Computed values

Al4Zr2C5 in R-3m / MVS / density of states within about 0.4 eV of the Fermi level 0.146 states/eV per atom
TiTaMo2Co12 in P-6m2, neutral tantalum antisite on the molybdenum site, periodic cell with 48 atoms / HSE06 hybrid DFT / density of states within about 0.4 eV of the Fermi level 0.433 states/eV per atom
Ni2CuAl3 in P21/m, neutral Al-on-Ni antisite (site 1 of 2), 24-atom cell / HISS / density of states within about 0.4 eV of the Fermi level 0.173 states/eV per atom
Ag14SnGe in Amm2, neutral tin antisite on the silver site (site 4 of 7), periodic cell with 32 atoms / r2SCAN meta-GGA / density of states within about 0.4 eV of the Fermi level 0.281 states/eV per atom
TiIrCoAl in F-43m, ruthenium substitutional on iridium, substitution level 1/8 / r2SCAN+rVV10 / density of states within about 0.4 eV of the Fermi level 0.282 states/eV per atom / spin polarisation near the Fermi level 93.13 % / net spin moment of the cell 7 μB / largest spin moment on one atom 1.253 μB
HfCoAl2 in P4/mmm, neutral Co interstitial, 32-atom cell / DFT (PBEsol) / density of states within about 0.4 eV of the Fermi level 0.639 states/eV per atom / spin polarisation near the Fermi level -4.42 % / largest spin moment on one atom 0.416 μB
La2Au3Al4Ge in C222, gallium substitutional on aluminum (site 3 of 3), substitution level 1/12 / r2SCAN+SOC / density of states within about 0.4 eV of the Fermi level 0.382 states/eV per atom
ZrCu4Al in F-43m / r2SCAN meta-GGA / density of states within about 0.4 eV of the Fermi level 0.535 states/eV per atom
rocksalt scandium nitride, germanium substitutional on scandium, substitution level 1/27 / DFT (PBEsol) / density of states within about 0.4 eV of the Fermi level 0.069 states/eV per atom
L12 TaIr3 in Pm-3m, bismuth substitutional on tantalum, substitution level 1/8 / optB86b-vdW / density of states within about 0.4 eV of the Fermi level 0.459 states/eV per atom
pentaniobium trisilicide (Nb5Si3) in Fmmm, iridium substitutional on silicon (10-fold site), substitution level 1/12 / r2SCAN+SOC / density of states within about 0.4 eV of the Fermi level 0.428 states/eV per atom
TiCr2Mn in F-43m / DFT (PBEsol) / density of states within about 0.4 eV of the Fermi level 0.719 states/eV per atom
Hf4Zr3C7 in R3m, neutral carbon monovacancy (site 1 of 7), periodic cell with 42 atoms / DFT (PBEsol) / density of states within about 0.4 eV of the Fermi level 0.165 states/eV per atom
Nb2FeGa3 in P6_3/mmc, ruthenium substitutional on iron, substitution level 1/6 / MVS / density of states within about 0.4 eV of the Fermi level 0.563 states/eV per atom / spin polarisation near the Fermi level -30.83 % / net spin moment of the cell 11.34 μB / largest spin moment on one atom 2.415 μB
Ca3Pt2Ga9 in C2/m, magnesium substitutional on calcium (16-fold site), substitution level 1/6 / N12 / density of states within about 0.4 eV of the Fermi level 0.322 states/eV per atom
TaNbMoAl9 in Fmm2, Pb substituting for Al (next to 8 Al, 2 Mo and 2 Nb), 1 in 27 / rev-vdW-DF2 / density of states within about 0.4 eV of the Fermi level 0.366 states/eV per atom